Computed values

a free-standing (001) film of 6 cation layers cut from θ (C2/m) Al2O3, indexed on a 11.8 × 2.9 × 5.6 Å cell, 2×1 cell, with 2 H2O taken up on each face per 34 Å² cell; r²SCAN+rVV10 (remark: not checked against measurements; sensitive to the arrangement of H); ionisation potential shift relative to the clean slab (measured from the bulk valence band maximum, averaged over the two faces) -3.19 eV
freestanding Hf0.5Zr0.5O2 membrane with (101) faces and 5 cation layers, derived from the tetragonal P42/nmc polymorph, indexed on a 3.6 × 3.6 × 5.2 Å cell, Hf and Zr in alternate planes, with 3 NH3 taken up on each face per 45 Å² cell; r²SCAN+rVV10 (remark: not checked against measurements; the bare film is only metastable; it may have no barrier to the lower form; sensitive to the arrangement of H; only metastable); ionisation potential shift relative to the clean slab (measured from the bulk valence band maximum, averaged over the two faces) -2.46 eV
unsupported 6-cation-layer (010) slab cleaved from ferroelectric o-HfO2 (Pca21), polar axis c, with 2 H2O taken up on each face per 26 Å² cell; HSE06 on r²SCAN+rVV10 geometries (remark: not checked against measurements; the bare film is only metastable; sensitive to the arrangement of H); ionisation potential shift relative to the clean slab (measured from the bulk valence band maximum, averaged over the two faces) -0.54 eV